Calculated properties

| Formula | Symmetry | System | Theory | Remark | Result |
|---|---|---|---|---|---|
| Y2PTe (11-20) | P6_3/mmc, #194 | thickness t = 4.1 Å | LDA | - | density of states within about 0.2 eV of the Fermi level 0.570 states/eV per atom |
| Ni-In compound Ni7In3 | C2/m, #12 | (100) slab, thickness t = 6.5 Å | r2SCAN+rVV10 | - | density of states within about 0.2 eV of the Fermi level 1.076 states/eV per atom |
| gold indium antimonide (Au3InSb2) | I4/mmm, #139 | (100) slab, thickness t = 7.9 Å | LDA | doubtful | density of states within about 0.2 eV of the Fermi level 0.603 states/eV per atom |
| MoFe2Pt3 | P4/mmm | - | HSE06 | - | density of states within about 0.2 eV of the Fermi level 0.419 states/eV per atom; spin polarisation near the Fermi level -23.73 %; largest spin moment on one atom 3.470 μB |
| Sn5Te6 | C2/m | (110) surface, 12.4 Å film | r2SCAN+D3(BJ)-ATM | - | density of states within about 0.2 eV of the Fermi level 0.432 states/eV per atom |
| Ba-Rh-Ni compound Ba2RhNi2 | R-3m, #166 | (11-20) slab, thickness t = 8.5 Å | PBEsol | - | density of states within about 0.2 eV of the Fermi level 1.144 states/eV per atom |
| W-Pd compound WPd3 | - | slab cut parallel to the (100) plane, t_film ≈ 9 Å, surface ∥ parent {0001}_hex | HSE06 | - | density of states within about 0.2 eV of the Fermi level 0.574 states/eV per atom |
| titanium tungsten silicide (Ti2WSi2) | - | slab cut parallel to the (101) plane, about 11 Å thick, orientation given in the ordered crystal's axes, with zirconium in place of the outermost titanium | HSE06 | - | density of states within about 0.2 eV of the Fermi level 0.323 states/eV per atom |
| La-Y-Al compound LaY4Al5 | P4/mmm, #123 | - | r²SCAN | - | density of states within about 0.2 eV of the Fermi level 0.354 states/eV per atom |
| MoCuAl4 | P4/mmm | (101) surface, 6.7 Å film | r²SCAN | doubtful: the cells may differ in a second way, such as a distortion that only some of them made, so their differences needn't come from the stated change | density of states within about 0.2 eV of the Fermi level 0.513 states/eV per atom |
| yttrium antimonide (Y2Sb) | P4/nmm, #129 | - | LDA | - | density of states within about 0.2 eV of the Fermi level 0.798 states/eV per atom |
| Ti-Ag compound Ti4Ag3 | I4/mmm, #139 | - | r2SCAN+rVV10 | - | density of states within about 0.2 eV of the Fermi level 0.556 states/eV per atom |
| BaPdSi3 | I4mm | (100) surface, 8.7 Å film | LDA | doubtful | density of states within about 0.2 eV of the Fermi level 0.393 states/eV per atom |
| cubic AlPt3 (311) | - | thickness t = 3.5 Å | PBEsol | doubtful | density of states within about 0.2 eV of the Fermi level 1.067 states/eV per atom |
| Pt-Pd compound Pt3Pd7 | C2/m, #12 | (100) slab, thickness t = 20.6 Å | HSE06 | - | density of states within about 0.2 eV of the Fermi level 1.165 states/eV per atom |
| Pd-Cu-Al compound Pd2CuAl3 | P4/mmm, #123 | (101) slab, thickness t = 8.6 Å | rev-vdW-DF2 | - | density of states within about 0.2 eV of the Fermi level 0.423 states/eV per atom |